DFT results

PBEsol predicts that Ag3 Cu3 Sb2 Sn2 in #6 (remark: doubtful) has a density of states within about 0.4 eV of the Fermi level of 0.387 states/eV per atom.
WC gives the (100) surface of NiAl2 in Immm (7.8 Å film) (remark: doubtful: it includes the strain energy of another functional's geometry) a surface energy of 1.6 J/m².
LDA predicts that Co2 Ni1 Y3 in #123 has a net moment of 0.2 μB per atom.
PET-OMAD-S (machine-learned potential) predicts that Nb1 W2 in #11 has a shear modulus (Hill average) of 90.41 GPa, a Young's modulus (Hill average) of 241.2 GPa, a Poisson's ratio (Hill average) of 0.334, a longitudinal speed of sound in a polycrystal of 4.813 km/s, a transverse speed of sound in a polycrystal of 2.402 km/s and an elastic Debye temperature of 316.6 K.
HSE12s predicts that the (101) surface of Ca5Mg4Y in P4/mmm (7.6 Å film) (remark: doubtful: the cells may differ in a second way, such as a distortion that only some of them made, so their differences needn't come from the stated change) has a work function of 2.9 eV.
r2SCAN gives the (100) Nb1 Sn1 Y1 surface in #129 (10.4 Å film) a surface energy of 1.5 J/m².
HSE06 predicts that Na2PbMnCl6 in R3 has a calculated widest gap near the Fermi level of 4.561 eV, a calculated gap between filled and empty levels of 4.561 eV and a largest spin moment on one atom of 4.629 μB.
PET-OMAD-S (machine-learned potential) predicts that Cs1 K1 Mg1 Te2 in #12 has a volume of 43 Å³ per atom.
HSE06@PBE gives Ag2 Br1 Cl2 Cs1 in #63 a calculated band gap of 3.5 eV.
PBEsol gives Ca2 Ni1 Zn7 in #21 (remark: doubtful) a density of states within about 0.4 eV of the Fermi level of 0.450 states/eV per atom.
HISS gives the (111) surface of Ti6Ga2C in Fm-3m (4.7 Å film) a net moment of 1.1 μB per atom.
PBEsol gives Mg3RuO6 in R-3 a density of states within about 0.4 eV of the Fermi level of 0.349 states/eV per atom, a spin polarisation near the Fermi level of 67.76 % and a largest spin moment on one atom of 1.197 μB.
PBEsol gives the (110) Cs2 F6 Ga1 Rb1 surface in #225 (12.9 Å film) an electron affinity of 1.6 eV.
HSE06 predicts that the (010) surface of Ag2Te2S in C2/m (8.5 Å film) (remark: doubtful: it includes the strain energy of another functional's geometry) has a surface energy of 0.2 J/m².
AM05 predicts that Ag3 Te1 in #194 has a density of states within about 0.2 eV of the Fermi level of 0.187 states/eV per atom.
PBEsol gives a neutral Mg vacancy (VMg) (next to 1 Ca, 5 Mg and 4 Rh) in Ca1 Mg8 Rh4 in #12 (26-atom cell) a density of states within about 0.4 eV of the Fermi level of 0.528 states/eV per atom.
LDA gives S2 Se4 Sn2 Ta1 in #12 a density of states within about 0.2 eV of the Fermi level of 0.224 states/eV per atom.
SevenNet-0 (machine-learned potential) gives La1 Ni4 Y2 Zn2 in #12 (remark: without LO-TO splitting) a top optical phonon of 217 cm⁻¹.
OFR2 predicts that a neutral Mo vacancy (VMo) in Al1 Mo1 Pd6 in #123 (32-atom cell, from the pure elements) (remark: doubtful: it includes the strain energy of another functional's geometry) has a defect formation energy of 0.1 eV.
BEEF-vdW gives Nb12Ga6B5C in P-31m a volume of 15 Å³ per atom.
vdW-DF2 predicts that In replacing Hg (InHg) in Hg1 Mg1 Se3 Zn1 in #156 (1 in 4) (remark: doubtful: it includes the strain energy of another functional's geometry) has a substitution energy of -0.5 eV.
r2SCAN predicts that a neutral Fe vacancy in MnFe2PtNi12 in I4/mmm (32-atom cell) has a density of states within about 0.4 eV of the Fermi level of 0.777 states/eV per atom, a spin polarisation near the Fermi level of -60.07 %, a net spin moment of the cell of 34.61 μB and a largest spin moment on one atom of 3.806 μB.
r2SCAN gives the (110) Ag1 Al4 Ni3 surface in #123 (8.1 Å film) a surface energy of 1.6 J/m².
PBEsol+DMFT gives a freestanding sheet of Cr1 S6 Ta2 in #12 (1 layer) a calculated band gap of 0.0 eV.
r2SCAN gives Sc6As3Sb2Bi in C2/m a volume of 23 Å³ per atom.
HSE06 predicts that the (100) Ba2 F6 Mg1 surface in #139 (4.0 Å film) has a surface energy of 0.3 J/m².
r2SCAN+SOC gives Ga replacing vanadium (Ga_V) in C15 TaV₂ (1 in 16) a density of states within about 0.4 eV of the Fermi level of 0.925 states/eV per atom.
MACE-MPA-0+D3(BJ) (machine-learned potential) gives In1 O3 Sb1 in #148 an energy of formation of -1.6 eV per atom.
LDA gives the (101̄0) Po1 Ti1 surface in #194 (6.5 Å film) a calculated band gap of 0.0 eV.
HSE06 predicts that the (010) Al2 Ga2 N1 P3 surface in #8 (3.7 Å film) has a mean distance to the nearest neighbour of 2.050 Å, a distance between the film's outermost nuclei of 2.989 Å and a shortest distance between two atoms of 1.788 Å.
r2SCAN predicts that the (100) Al2 Ca1 Zn2 surface in #139 (4.1 Å film) has a work function of 3.7 eV.
vdW-DF-C09 gives Co2 Ni8 Pt1 in #12 (remark: doubtful: it includes the strain energy of another functional's geometry) an energy of formation of 0.0 eV per atom.